Calculated properties

hydroxylated bixbyite In2O3(111), with 3.4 bridging OH per nm², surface In atom (bonded to 5 O, and to O of the adsorbate; 1.4 Å below the adsorbate-free surface's top heavy atom; one of 2 alike) beside the adsorbed product of the step OH* + HCOOH → O2CH* + H2O, coverage 0.56 per nm² by r²SCAN ΔSCF on r²SCAN+rVV10 geometries (remark: its calibration, in a metal, may not carry over; the product may have lower forms) => In 3d5/2 core ionization energy (relative to the vacuum level of the surface with no adsorbate, calibrated using one experimental peak) 448.39 eV
(101)-oriented α-cristobalite SiO₂ with a single-silanol surface concentration of 4.9 × 10¹⁴ cm⁻², In atom (in CH2In; bonded to C, and to 2 O of the surface) of the adsorbed product of the step O-InMe2* → O-In(CH2)* + CH4 (earlier: InMe3 binds at O-H and loses Me as CH4), adsorption density 0.61 nm⁻² by HSE06 ΔSCF on r²SCAN+rVV10 geometries (remark: its lab check passed, but had no case like this; its calibration, in a metal, may not carry over; the product may have lower forms) => In 3d5/2 core ionization energy (relative to the vacuum level of the surface with no adsorbate, calibrated using one experimental peak) 450.99 eV